{"formula": "Nb3VO8", "sg": "Pm", "xc": "PBEsol", "remark": "doubtful: the cell and its end members may not have kept one structure", "formation energy referenced to the Pnma phases of VO₂ and NbO₂ [meV atom⁻¹]": -25.21}